| formula | system | theory | remark | +1/-1 transition level above the VBM of bixbyite In₂O₃ [eV] |
|---|---|---|---|---|
| interstitial H atom close to the interface of a-Al₂O₃ with bixbyite-type In₂O₃(001) | 4.9 Å into the amorphous Al2O3 from interface 2, bonded to 1 O at charge +1, bonded to 2 Al at charge -1 | HISS | one site in one model; one charge is only metastable; its depth differs with its charge; the same calculation in HSE06 missed its lab check | 4.60 |